DFT results

formula; space group; case; functional; remark; hole conductivity effective mass (directional harmonic mean) [m_0]
rubidium silver oxide RbAg₃O₂; #164; -; r2SCAN+D3(BJ); -; 0.789
In₆SSe₅; -; freestanding sheet, uniaxial Δa/a0 = -1%, with a the shortest lattice vector; r2SCAN; doubtful; 4.474